First-principles data

| crystal | space group | system | method | remark | result |
|---|---|---|---|---|---|
| InGaZnO₄ quenched into the amorphous state at 270 K ps⁻¹ | - | interstitial H (charge 0; as H on metal; nearest metals Zn at 1.8 Å, Ga at 2.3 Å, Zn at 2.4 Å, Ga at 2.5 Å and Ga at 3.3 Å) | LAK on r2SCAN geometries | not checked against measurements; a learned potential made the glass; the structure isn't a minimum in HSE06; this form is never the stable one in HSE06 | root-mean-square width of the entire electron spin resonance spectrum arising from indium, gallium and hydrogen hyperfine interactions 18.5 mT; rms width of the whole ESR spectrum from In, Ga and H hyperfine coupling with the dominant nucleus omitted 4.1 mT; PR_spin (fraction of cell, ≈170 atoms) 0.033 |
| alpha-SnO | P4/nmm | Cr on Sn's site | r2SCAN+rVV10 with HSE06 band edges | a further charge may be stable; this method missed its lab check | only stable charge state 0.00 e |
| gas-phase oxidative addition IrCp(CO) + CH3OH → IrH(CH3O)Cp(CO) | - | - | PW6B95-D3(BJ)//ωB97X-D3(BJ) | the same calculation in ωB97M-V missed its lab check on transition metals' reaction enthalpies; strong spin-orbit coupling is left out | 298 K reaction enthalpy -128.7 kJ mol⁻¹ |
| amorphous oxide of In and Zn in the atomic ratio 1:3 | - | Zn atom (with a share of the trapped electrons; neighbours O at 1.90, 1.94 and 1.99 Å; nearest metal In at 2.66 Å; 2.36 Å from the defect) at interstitial H (charge -1; as a hydroxyl; nearest metals Zn at 2.4 Å, Zn at 2.4 Å, In at 2.5 Å, In at 2.6 Å and Zn at 3.4 Å) | r2SCAN | a learned potential made the glass; it may ionize in a larger cell; metals trap two of the electrons, and in HSE06 such forms are almost never as stable as charge +1 | gain ΔNs in sphere-integrated s-state occupation, referenced to the same atom in the defect-free system 0.07 |
| gaseous Cu(acac)(NH3)⁻ | - | doublet, in loosely held pieces, anion of: (acetylacetonato)(ammine)copper | ωB97X-D3(BJ) | the ion is at best metastable | zero-point energy correction 4.007 eV |
| gas-phase reaction WCl5 + SiF(OSiH3)3 → WCl4F + SiCl(OSiH3)3 | - | second reactant: a molecular model of a fluoride; surface modeled: silica | r2SCAN-D4//ωB97X-D3(BJ) | not checked against measurements; strong spin-orbit coupling is left out | Δ‡H at 298 K (doublet PES, referenced to separated reactants) 68.9 kJ mol⁻¹ |
| an isolated pair of neutral Co and Ta atoms | - | lowest electronic state found, relative to the separate atoms | scalar-relativistic CCSD(T) | not checked against measurements; lacks spin-orbit coupling, which matters here | interatomic potential at 1.6 Å 1.656 eV |
| gaseous MnMe(CO) | - | name: carbonyl(methyl)manganese | PBE0-D3(BJ)//ωB97X-D3(BJ) | not checked against measurements | anion vertical detachment energy 0.62 eV |
| HfO₂ in the orthorhombic Pbcn structure with 3.12% Y and 3.12% Ta substitution on the cation sublattice | - | stress-free, one quasi-random Hf30YTaO64 cell | HSE06 on r2SCAN+rVV10 geometries | not checked against measurements | E − E_Pca2_1 -7.2 meV per formula unit |
| CH₃CHNHCH₃* dissociation to CH₃CNHCH₃* + H* on the NiSi(111) surface exposing both Ni and Si | - | - | optB88-vdW//rev-vdW-DF2 | not checked against measurements | reaction energy with each species adsorbed separately -0.10 eV |
| aqueous equilibrium [Ce(H2PO4)(H2O)8]³⁺ ⇌ [Ce(H2PO4)(OH)(H2O)6]²⁺ + H2O + H⁺ | - | ligand, in any protonation state: phosphate | ωB97M-V/C-PCM//B3LYP-D4 with no outer waters and a literature proton hydration energy | the same calculation in ωB97M-V/SMD missed its lab check | ionisation constant pKa at 25 °C -10.2 |
| gas-phase dissociative ionization e⁻ + GeMe2(vinyl) → GeMe(vinyl) + CH3⁺ + 2 e⁻ | - | - | r2SCAN-D4//ωB97X-D3(BJ) | not checked against measurements | thermochemical threshold at 0 K 12.16 eV |
| Mg | I4/mmm | r2SCAN structure | PBEsol | in the main functional it relaxed into a higher symmetry; the lattice has imaginary phonons at 295 K in one or more functionals | vF (Fermi-surface average) 12.7 ×10⁵ m/s |
| abstraction reaction InCl₃ + SiH₃ → InCl₂ + SiH₃Cl in the gas phase | - | - | transition-state theory with Eckart tunneling on PBE0-D3(BJ)//ωB97X-D3(BJ) | overstated, as the saddle lies below the reactants | log₁₀[k∞(100 °C)/(cm³ molec⁻¹ s⁻¹)] -9.4; log₁₀[k∞(200 °C)/(cm³ molec⁻¹ s⁻¹)] -9.6; log₁₀[k∞(300 °C)/(cm³ molec⁻¹ s⁻¹)] -10.0; log₁₀[k∞(400 °C)/(cm³ molec⁻¹ s⁻¹)] -10.4 |
| bare Pt(111) | - | one impact of a neutral 14.3 eV Xe atom, incident at 45° from the normal, on a line that passes 1.53 Å from Pt at the top and 1.54 Å from Pt at the top, slab at 0 K | r2SCAN molecular dynamics | not checked against measurements; one trajectory, not a mean | number of substrate bonds left broken 0.00 |
| fluorosilicate glass (SiOF) with 7% F (modelled as Si36F8O68) | - | reaction Si-O + HF → Si-F + H-O of one molecule with one Si-O bond, at one 1.63 Å bond picked as typical, with the attacked Si bonded to 4 O, and the leaving O to 2 Si at an angle of 130° to the bond | r2SCAN+rVV10 | this method missed its lab check on reaction energies; the glass is a bond-switching model | ΔG_rxn (25 °C, each gas at 1 bar) 0.32 eV; ΔG_rxn (400 °C, each gas at 1 bar) 0.89 eV; ΔG_rxn (900 °C, each gas at 1 bar) 1.63 eV |
| bare Cu(111) | - | reaction MoO2Cl2 → MoO2Cl* + Cl* at a full inhibitor layer of ethanol (bound by EtOH → C2H5O* + ½ H2; 4.7 per nm²), less one molecule per cell,, 1.48 nm² cell | rev-vdW-DF2//r2SCAN+rVV10 | not checked against measurements; the inhibitors move aside, over an unknown barrier | ΔETS (vs. separated reactants) -1.09 eV; Ea from the adsorbed state 0.16 eV; inhibitor-induced shift in transition-state energy (inhibited minus uninhibited surface, each at its best site) -0.33 eV; reaction energy from the separated reactants to the adsorbed products -1.26 eV |
| gas-phase EI fragmentation pathway FeBr(CO) + e⁻ → [FeBr]⁺ + CO + 2e⁻ | - | - | r2SCAN-D4//ωB97X-D3(BJ) | not checked against measurements | thermochemical threshold at 0 K 9.99 eV |
| (001)Si/SiO₂ structure at 1.5% equibiaxial compressive strain | - | interstitial H (charge -1; 9.0 Å into the Si from the interface; nearest its centre are H at 0.0 Å, Si at 1.7 Å and Si at 2.4 Å) in a stack | PBEsol on HSE06 geometries | atoms' shifts narrowly missed their lab check; one small model of the interface | Si 2p ΔBE due to the defect (initial state, single atom, r = 1.7 Å from the defect centre) -0.38 eV; defect-induced Si 2p core-level binding energy shift (initial-state approximation, mean of 2 atoms at 2.4 Å from the defect centre) -0.34 eV; Si 2p ΔBE due to the defect (initial state, single atom, r = 2.5 Å from the defect centre) -0.32 eV; defect-induced Si 2p core-level binding energy shift (initial-state approximation, mean of 2 atoms at 2.6 Å from the defect centre) -0.46 eV; Si 2p ΔBE due to the defect (initial state, single atom, r = 2.7 Å from the defect centre) -0.43 eV; defect-induced Si 2p core-level binding energy shift (initial-state approximation, mean of 3 atoms at 2.8 Å from the defect centre) -0.27 eV |
| self-trapped hole center in the peroxide configuration (q = +2) in amorphous In-Ga-Zn oxide (4:2:3 cation ratio) | - | on atoms within a few Å of an O site at the top of the valence band, originally bonded to Zn at 1.93 Å, Zn at 2.02 Å, In at 2.06 Å, Fermi level at the conduction band minimum, against the perfect film | DD-PBE0 | a learned potential made the glass; not checked against measurements, and a related check on crystals missed; one site in one model | ΔEf (charge +2) 3.62 eV |
| hydroxylated monoclinic ZrO2(-111), with 4.5 bridging OH per nm² | - | reaction O-[C6H11]* + Ru(EtCp)2 → O-Ru(EtCp)* + [C6H11]EtCp (Ru(EtCp)2 = bis(ethylcyclopentadienyl)ruthenium) at a full inhibitor layer of 3-hexyne (bound by hexyne + H* → C6H11*; 3.0 per nm²), less one molecule per cell,, 1.33 nm² cell | HSE06-D3(BJ)//r2SCAN+rVV10 | not checked against measurements; other bonds change too; the reference layer relaxed to a lower form; the separated products may be too high | ΔE_rxn (separated reactants → separated products) 1.38 eV |
| Rh(MeCp)(chd) adsorbed on Rh(211) | - | chd: 1,3-cyclohexadiene | rev-vdW-DF2 | this method missed its lab check | adsorption energy (negative values indicate binding) -3.15 eV; E_f [reference phases: Rh(s), CH₄(g), H₂(g)] 9.93 eV |
| bare (110) face of tungsten | - | reaction MoF6 → MoF5* + F* at a full inhibitor layer of 3-hexyne (bound by hexyne → C6H9* + ½ H2; 3.4 per nm²), less one molecule per cell,, 1.48 nm² cell, gas at 10 Pa | transition-state theory on r2SCAN+rVV10 | not checked against measurements; an unconfirmed saddle; with estimated vibrations | log10(net TOF / s⁻¹) at 250 °C, without competing reactions 4.2; log10(net TOF / s⁻¹) at 400 °C, without competing reactions 4.1; log10(net TOF / s⁻¹) at 550 °C, without competing reactions 4.1 |
| atomic F on the Al-terminated γ-TiAl(110) surface | - | indices of the four-atom cell, 1.5 F atoms/nm², most stable site | rev-vdW-DF2 | - | lowest of the three vibrational frequencies of F (host atoms fixed) 110 cm⁻¹; vibrational wavenumber of F in the frozen host (intermediate mode of three) 240 cm⁻¹; highest of three vibrational eigenfrequencies with only the F atom free to move 342 cm⁻¹ |